Computed values

formula	symmetry	theory	result
Rb3AuSn4	#59	r²SCAN + SOC	magnitude of the valence-band spin splitting 0.00 meV; valence-band spin-splitting strength αv 0.00 eV Å; magnitude of the conduction-band spin splitting 0.00 meV; conduction-band spin-splitting coefficient α 0.00 eV Å
Rb3ICl2	#164	r²SCAN + SOC	magnitude of the valence-band spin splitting 0.00 meV; valence-band spin-splitting strength αv 0.00 eV Å; magnitude of the conduction-band spin splitting 0.00 meV; conduction-band spin-splitting coefficient α 0.00 eV Å
La4MgTe7	Cm	r²SCAN + SOC	magnitude of the valence-band spin splitting 7 meV; valence-band spin-splitting strength αv 0.17 eV Å; magnitude of the conduction-band spin splitting 0.00 meV
GaAl7N8	#8	r²SCAN + SOC	magnitude of the valence-band spin splitting 0.00 meV; magnitude of the conduction-band spin splitting 0.00 meV
RbLiPdCl6	#149	r²SCAN + SOC	magnitude of the valence-band spin splitting 57 meV; magnitude of the conduction-band spin splitting 6 meV
C24H16Cd2N14O6	#2	r²SCAN + SOC	magnitude of the valence-band spin splitting 0.00 meV; valence-band spin-splitting strength αv 0.00 eV Å; magnitude of the conduction-band spin splitting 0.00 meV; conduction-band spin-splitting coefficient α 0.00 eV Å
CdBeS2	#26	r²SCAN + SOC	magnitude of the valence-band spin splitting 0.00 meV; magnitude of the conduction-band spin splitting 0.00 meV
Ag2TeS	#8	r²SCAN + SOC	magnitude of the valence-band spin splitting 280 meV; magnitude of the conduction-band spin splitting 26 meV; conduction-band spin-splitting coefficient α 1.1 eV Å
RbTlGa2Cl8	#148	r²SCAN + SOC	magnitude of the valence-band spin splitting 0.00 meV; valence-band spin-splitting strength αv 0.00 eV Å; magnitude of the conduction-band spin splitting 0.00 meV; conduction-band spin-splitting coefficient α 0.00 eV Å
Ba3LaInO6	#167	r²SCAN + SOC	magnitude of the valence-band spin splitting 0.00 meV; valence-band spin-splitting strength αv 0.00 eV Å; magnitude of the conduction-band spin splitting 0.00 meV; conduction-band spin-splitting coefficient α 0.00 eV Å
C8H22I6N2Sn2	#15	r²SCAN + SOC	magnitude of the valence-band spin splitting 0.00 meV; valence-band spin-splitting strength αv 0.00 eV Å; magnitude of the conduction-band spin splitting 0.00 meV; conduction-band spin-splitting coefficient α 0.00 eV Å
C4H3N3O4	#14	r²SCAN + SOC	magnitude of the valence-band spin splitting 0.00 meV; valence-band spin-splitting strength αv 0.00 eV Å; magnitude of the conduction-band spin splitting 0.00 meV; conduction-band spin-splitting coefficient α 0.00 eV Å
NaLiCeF6	#163	r²SCAN + SOC	magnitude of the valence-band spin splitting 0.00 meV; valence-band spin-splitting strength αv 0.00 eV Å; magnitude of the conduction-band spin splitting 0.00 meV; conduction-band spin-splitting coefficient α 0.00 eV Å
CsTlVS3	#2	r²SCAN + SOC	magnitude of the valence-band spin splitting 0.00 meV; valence-band spin-splitting strength αv 0.00 eV Å; magnitude of the conduction-band spin splitting 0.00 meV; conduction-band spin-splitting coefficient α 0.00 eV Å
alpha-Ca(BH4)2	#70	r²SCAN + SOC	magnitude of the valence-band spin splitting 0.00 meV; valence-band spin-splitting strength αv 0.00 eV Å; magnitude of the conduction-band spin splitting 0.00 meV; conduction-band spin-splitting coefficient α 0.00 eV Å
double perovskite Ba2LuNbO6	-	r²SCAN + SOC	magnitude of the valence-band spin splitting 0.00 meV; valence-band spin-splitting strength αv 0.00 eV Å; split-off gap in the conduction band 0.10 eV; magnitude of the conduction-band spin splitting 0.00 meV; conduction-band spin-splitting coefficient α 0.00 eV Å